Computed values

gaseous GaBr3(thf) (name: tribromo(tetrahydrofuran)gallium) was studied in ωB97X-D3(BJ), where its shortest distance from the central gallium atom to a ligand bromine atom equals 2.285 Å, its longest center-to-ligand Ga–Br distance equals 2.302 Å, its Ga-O internuclear distance equals 2.004 Å, its Br-Ga-Br bond angle (min.) equals 116 degrees, its largest ∠Br–Ga–Br equals 118 degrees and its minimum bond angle θ(Br–Ga–O) equals 99 degrees.